Simulation summary

Crystal	Space group	Case	Theory	Remark	Highest zone-center phonon frequency [cm-1]
monoclinic O8 Sc1 Ta2 Y1	P2, #3	-	MACE-MPA-0+D3(BJ) (machine-learned potential)	without LO-TO splitting	805
hexagonal Ba1 Cu2 Ni3	P6/mmm, #191	-	MACE-MPA-0 (machine-learned potential)	without LO-TO splitting	227
rhombohedral As2 S1 Se2	R-3m, #166	(0001) in-plane biaxial strain of +1.5%	r²SCAN+D3(BJ)	without LO-TO splitting	262
tetragonal Pt3 V1 Zn2	P4/mmm, #123	-	PET-OMat-S (machine-learned potential)	without LO-TO splitting	282
trirutile MgTa2O6	-	-1.6% uniaxial deformation along [110]	HSE06	without LO-TO splitting	917
CaZn2P	Cm	-	HISS	without LO-TO splitting	305
ScPtZn	P-62m	-	PBEsol	without LO-TO splitting	231
In2Al2NP3	Pmm2	+1.5% uniaxial strain along [010]	HSE06	without LO-TO splitting	642
AlB2-type ZrB2	-	(10-10) in-plane biaxial strain of +1%	r2SCAN	without LO-TO splitting	776
orthorhombic Pt1 V1	Cmmm, #65	-	HISS	without LO-TO splitting	345
BaPdZn2Si	I4mm	+3% shear strain between [110] and [001]	r2SCAN	without LO-TO splitting	269
trigonal Al6 As1 P3 Sb2	P3m1, #156	-	r2SCAN	without LO-TO splitting	452
monoclinic Ge1 Pt1 S1 Te1	C2/m, #12	-	r2SCAN	without LO-TO splitting	330
Ti6InPb	Pm-3	-	N12	without LO-TO splitting	279
CdSnSb2	I-42d	+1.2% biaxial strain in the (100) plane	PBEsol	without LO-TO splitting	175
tetragonal Cs1 H2 K4 Rb1 Te2	I4/mmm, #139	-4.5% uniaxial deformation along [110]	PBEsol	without LO-TO splitting	842
TaMoS3Te	P3m1	-	rVV10	without LO-TO splitting	379
monoclinic Al1 Ga2 Te3	C2/m, #12	-	rVV10	without LO-TO splitting	354
Mg6TiO8	Fm-3m	-1.5% uniaxial strain along [001]	SevenNet-0 (machine-learned potential)	without LO-TO splitting	614
rhombohedral Bi1 Ca3 H3 Sb2 Zn3	R3, #146	-	PBEsol	without LO-TO splitting	1345
trigonal As1 Ga2 In2 Sb3	P3m1, #156	(0001) in-plane biaxial strain of +3%	PBEsol	without LO-TO splitting	205
monoclinic Ba2 Cd1 Mg1 Se6 Zn2	C2/m, #12	(010) in-plane biaxial strain of -1.6%	PBEsol	without LO-TO splitting	261
rhombohedral Cs2 N2 Te1	R-3m, #166	-	BEEF-vdW	without LO-TO splitting	2279
rhombohedral Be1 Mg2 Te5 Zn2	R3m, #160	-	PBEsol	without LO-TO splitting	469
SrCaPb2O6	Pmc21	-	PBEsol	without LO-TO splitting	576
rhombohedral Cl3 Cs1	R-3m, #166	-	MACE-MPA-0+D3(BJ) (machine-learned potential)	without LO-TO splitting	265
MgNi2Al	P4/mmm	-	MACE-MPA-0 (machine-learned potential)	without LO-TO splitting	301
cubic Cr4 Ga1 Pt1 S8	F-43m, #216	-	PBEsol	without LO-TO splitting	436
SiBr3	R-3	-	r²SCAN+D3(BJ)	without LO-TO splitting	554
AgCo2Al3	P4/mmm	-	PET-OMat-S (machine-learned potential)	without LO-TO splitting	353
triclinic As3 Ga1 In5 P1 Sb2	P1, #1	-	PET-MAD-S 1.6 (machine-learned potential)	without LO-TO splitting	302
TeOBr2	Pca21	-	HSE06+D3(BJ)	doubtful: it relaxed to a cell whose proportions differ from the given one's by over 8%; without LO-TO splitting	766